Calculated properties

- Be-doped antipolar orthorhombic Pbca Hf0.5Zr0.5O2 with 3.12% Be on the cation sites and 1.56% charge-compensating O vacancies on the O sites, on a (111) polar-phase template at -2% epitaxial strain, in its own energetically favored orientation, one Zr16Hf15BeO63 quasirandom configuration: r²SCAN+rVV10 ECN of Be 3.0, mean bond distance of Be to its bonded neighbours 1.578 Å, ECN of Hf 6.7, mean bond distance of Hf to its bonded neighbours 2.117 Å, ECN of Zr 6.7, mean bond distance of Zr to its bonded neighbours 2.136 Å